DFT results

PBE run on DyPdPtIn [P4/nmm] finished: volume per atom = 20 Å^3/atom
PBE run on LiB6C [Amm2, no. 38] finished: volume per atom = 7 Å^3/atom
r2SCAN run on Sc6ZnAlO2 [Fm-3m] finished: volume per atom = 17 Å^3/atom
r2SCAN run on infinite-layer LaNiO2 finished: volume per atom = 13 Å^3/atom
r2SCAN run on Fr2GeH6 [R3m, no. 160] finished: volume per atom = 22 Å^3/atom
r2SCAN run on NaLiH3 [Pm-3m, no. 221] finished: volume per atom = 10 Å^3/atom
r2SCAN+rVV10 run on Rb3Mo7S14F3 [C2/m] finished: volume per atom = 21 Å^3/atom
r2SCAN run on LiYSe2 [P3m1, no. 156] finished: volume per atom = 25 Å^3/atom